* monoclinic ZrTi3Co2Ni2Ge4 in Pm, No. 6: PET-OMat-S (machine-learned potential) E_form -0.65 eV atom⁻¹